First-principles data

r2SCAN with HSE06 band edges run on wurtzite-stannite Cu₂ZnGeS₄, point defect Sb_{Ge} finished: zero-phonon line (ZPL) for electron capture at q = +1 = 1.07 eV, reorganisation energy λ for electron capture by a centre of charge +1 = 0.29 eV, mean phonon energy Eph for capture of an electron by the +1 charge state = 40 meV, lower bound on the HR factor for electron capture at charge +1 = 7.2, classical activation energy for non-radiative electron capture by a centre of charge +1 = 0.53 eV, peak photon energy emitted if electron capture by the +1 charge state is radiative = 0.78 eV
r2SCAN+rVV10 with HSE06 band edges run on wurtzite ZnTe (P63mc), I on Te's site, in the growth that favours it most finished: defect formation energy at the valence band maximum (q = +1) = -0.35 eV, defect formation energy at the valence band maximum (q = 0) = 1.92 eV, defect formation energy at the valence band maximum (q = -1) = 3.84 eV
r2SCAN with HSE06 band edges run on O24 P6 Sr1 Zr4 (R-3), point defect Tb_{Sr} (remark: 4f levels left out) finished: donor level (0/+1) above Ev = 5.25 eV, donor level (0/+1) below Ec = 1.16 eV, acceptor level (-1/0) above Ev = 5.91 eV, acceptor level (-1/0) below Ec = 0.50 eV
hybrid DFT (HSE06) run on hexagonal BN, B_{N}-B_{N} (remark: B_N(+1) may not be converged) finished: association energy (Fermi energy at the valence band edge, positive if bound) = 2.78 eV
hybrid DFT (HSE06) run on rutile TiO₂ (P4₂/mnm), point defect Hᵢ (remark: further charges may be stable) finished: emission bandwidth at 300 K for hole capture by a center of charge 0 = 0.62 eV
DFT (r2SCAN) run on (011) Mg1 Rh3 surface (Imm2), Rh-terminated, with Mg beneath finished: WF = 4.44 eV
r2SCAN with HSE06 band edges run on sphalerite ZnSe, point defect In_{Zn} finished: donor level (0/+1) above Ev = 2.40 eV, donor level (0/+1) below Ec = 0.02 eV [experiment: ZnSe (F-43m): defect level below the conduction band 0.029 eV (for In, donor, optical), defect level below the conduction band 29 meV (for In, donor, cation site)]
PBE0 run on monoclinic HfO₂ (P2₁/c), Ca_{Hf}-Y_{Hf} (remark: the host may rearrange around Ca_Hf–Y_Hf(0); the host may rearrange around Ca_Hf(0)) finished: association energy (Ca_{Hf}× + Y_{Hf}× → (Ca_{Hf}-Y_{Hf})×, positive if bound) = 0.80 eV
r2SCAN+rVV10 run on Ag1 Au2 P1 S4 (I222) finished: exfoliation energy = 23.9 meV/Å^2, energy of exfoliation = 114 meV/atom, monolayer ionization energy = 5.77 eV
RPA+ on HSE06's orbitals run on 3C-SiC, interstitial Co diffusion, net charge 0, unpaired electrons: 1 (remark: this method missed its lab check) finished: ΔEm for three-dimensional migration = 2.59 eV
r2SCAN+rVV10 with HSE06 band edges run on Cd2 Se1 Te1 (I-42d), point defect Seᵢ (remark: further charges may be stable) finished: zero-phonon line (ZPL) for electron capture at q = +2 = 1.21 eV, reorganisation energy λ for electron capture by a centre of charge +2 = 0.60 eV, peak photon energy emitted if electron capture by the +2 charge state is radiative = 0.60 eV, FWHM at 300 K of the luminescence from electron capture by a centre of charge +2 = 0.42 eV
r2SCAN+rVV10 run on SnVTe4 (C2/m) finished: layer thickness between outermost atomic planes = 3.55 Å, d_interlayer (bulk) = 6.43 Å, shortest distance between atoms in adjacent layers = 3.81 Å